Crystal & Symmetry & System & Theory & Result \\
\hline
zinc rhodium oxide & Fd-3m & temperature: 300 & Boltzmann equation in PBEsol & average lattice thermal conductivity at 300 K from the Boltzmann transport equation (PBEsol) 45.29 W/mK; PBEsol Boltzmann-transport lattice thermal conductivity κ_l along the lowest-κ direction at 300 K 45.29 W/mK; max/min anisotropy ratio of κ_lat at 300 K from Boltzmann transport calculations using the PBEsol functional 1.00; mean frequency-normalised phonon broadening at 300 K from Boltzmann transport with the PBEsol functional 0.35 %; coherence fraction κ_C/κ_L at 300 K (PBEsol, BTE) 0.93 % \\
HgInPSe & R3m & - & r2SCAN+rVV10 & largest eigenvalue of κ_lat (r2SCAN, phonon BTE, T = 300 K) 2.20 W/mK \\
MgAl10O16 & R3m & - & r²SCAN & first-step gravimetric water uptake from ice, relative to the starting solid 13.1 % \\
HfGe2 & Cmcm & - & r2SCAN with the coupling to phonons & r2SCAN Sommerfeld coefficient 2.50 mJ/(mol K²) \\